Na2Sn2S5 in C2/c; r2SCAN+rVV10; density: 3.49 g/cm³; cohesive energy: 3.56 eV/atom
NdCBr in C2/m; vdW-DF-cx; density: 5.55 g/cm³; energy above competing phases: 0 meV/atom; states at Fermi level: 0.30 per eV per atom
La3Ga5TaO14 in P321; r²SCAN; density: 6.31 g/cm³; energy above competing phases: 73 meV/atom; cohesive energy: 5.92 eV/atom; states at Fermi level: 0.14 per eV per atom
LaNiGe3 in I4mm; r²SCAN; density: 7.36 g/cm³; energy above competing phases: 12 meV/atom; cohesive energy: 4.67 eV/atom; states at Fermi level: 0.22 per eV per atom
ordered Na0.5Li0.5FeSn2O6 in C2; r2SCAN+U; density: 5.06 g/cm³; energy above competing phases: 157 meV/atom
RbCr4O8 in I4/m; r2SCAN+U; density: 4.90 g/cm³; energy above competing phases: 19 meV/atom; states at Fermi level: 0.21 per eV per atom
In2SnBi2 in C2/m; r2SCAN+rVV10; density: 8.60 g/cm³; energy above competing phases: 91 meV/atom; cohesive energy: 2.71 eV/atom; states at Fermi level: 0.43 per eV per atom
CaV3O8 in C2/m; r2SCAN+U+rVV10; density: 3.41 g/cm³; energy above competing phases: 22 meV/atom
lithium metagermanate (Li2GeO3) in Cmc21; r²SCAN; density: 3.53 g/cm³; energy above competing phases: 5 meV/atom; cohesive energy: 4.72 eV/atom; vs measured: density = 3.5 g/cm³ (single crystal, 293 K, ultrasonic velocity)
ZrTiAs in I4/mmm; r²SCAN; density: 6.69 g/cm³; energy above competing phases: -85 meV/atom; cohesive energy: 5.51 eV/atom; states at Fermi level: 0.46 per eV per atom
PrTiGe in P4/nmm; r²SCAN; density: 6.26 g/cm³; energy above competing phases: 6 meV/atom; states at Fermi level: 0.50 per eV per atom
Zr3NiO in Cmcm; r²SCAN; density: 7.21 g/cm³; energy above competing phases: -25 meV/atom; cohesive energy: 6.31 eV/atom; states at Fermi level: 0.63 per eV per atom
barium cobalt orthosilicate (BaCoSiO4) in P63; r2SCAN+U+rVV10; density: 4.65 g/cm³; energy above competing phases: 24 meV/atom
ordered Ba0.5Sr0.5Fe2O4 in P-31m; r2SCAN+U; density: 4.59 g/cm³; energy above competing phases: -4 meV/atom
Sr3Ir4Si4 in I-43m; r²SCAN; density: 8.79 g/cm³; energy above competing phases: 13 meV/atom; cohesive energy: 5.65 eV/atom; states at Fermi level: 0.49 per eV per atom
Ca2Ga2O5 in Ima2; r²SCAN; density: 4.58 g/cm³; energy above competing phases: 9 meV/atom; cohesive energy: 5.30 eV/atom
CsCl-type YCu; r²SCAN; density: 6.10 g/cm³; cohesive energy: 4.23 eV/atom; states at Fermi level: 0.534 per eV per atom
LaGdO2 in R-3m; r2SCAN+rVV10; density: 8.66 g/cm³; energy above competing phases: 1 meV/atom; cohesive energy: 6.69 eV/atom; states at Fermi level: 0.29 per eV per atom
TiRhSb in P4/nmm; r2SCANh; density: 8.63 g/cm³; energy above competing phases: 298 meV/atom
ZrPdSn in F-43m; r2SCAN+rVV10; density: 8.26 g/cm³; energy above competing phases: -143 meV/atom; cohesive energy: 5.50 eV/atom; vs measured: density = 8.32 g/cm³ (AgAsMg type, powder, X-ray density)
S in R-3; r2SCAN+rVV10; density: 2.30 g/cm³; energy above competing phases: 40 meV/atom; cohesive energy: 3.04 eV/atom; vs measured: density = 2.14 g/cm³ (epsilon rhombohedral (S6 rings)); S (Fddd): cohesive energy = 276.98 kJ/mol (atomisation enthalpy from standard state)
CoAuSe4 in P2/m; r²SCAN; density: 7.43 g/cm³; energy above competing phases: 88 meV/atom; cohesive energy: 3.17 eV/atom; states at Fermi level: 0.07 per eV per atom
CuBeGaSe3 in Cm; r2SCAN+rVV10; density: 5.26 g/cm³; energy above competing phases: 25 meV/atom; cohesive energy: 3.86 eV/atom
Ca3Ni3Al in Cmcm; r²SCAN; density: 3.83 g/cm³; energy above competing phases: 40 meV/atom; cohesive energy: 3.62 eV/atom; states at Fermi level: 0.51 per eV per atom